HSE06 hybrid DFT predicts that boron incorporated on the carbon sublattice adjacent to beryllium incorporated on the silicon sublattice in 4H-SiC (4H polytype, charge 0, spin 1/2, on the hexagonal site of Si and the quasi-cubic site of C, about Cs symmetry, nucleus: C with 4 Si at 1.89 to 1.90 Å, 2.95 Å from the atom with the most spin, mean of 2 alike) (remark: this charge is never the stable one; probably depends on the cell's size) has an isotropic ¹³C hyperfine coupling constant of 3.82 MHz, a dipolar ¹³C hyperfine coupling constant T (A∥ = a<sub>iso</sub> + 2T) of 3.74 MHz, a ∫(ρ↑ − ρ↓) dV over the atom's Voronoi cell of 0.033 electrons, a N<sub>s</sub>↑ − N<sub>s</sub>↓ in the atom's PAW sphere of 0.001 electrons and a p-orbital spin population in the atom's PAW sphere of 0.020 electrons. HSE06 hybrid DFT gives Au on C's site in C (space group Fd-3m) (charge -1, spin 1, about C3v symmetry, nucleus: C with 4 C at 1.51 to 1.55 Å, 3.99 Å from the atom with the most spin, mean of 3 alike) an isotropic ¹³C hyperfine coupling constant of 11.0 MHz, a dipolar ¹³C hyperfine coupling constant T (A∥ = a<sub>iso</sub> + 2T) of 1.20 MHz, a ∫(ρ↑ − ρ↓) dV over the atom's Voronoi cell of 0.019 electrons, a N<sub>s</sub>↑ − N<sub>s</sub>↓ in the atom's PAW sphere of 0.003 electrons and a p-orbital spin population in the atom's PAW sphere of 0.011 electrons.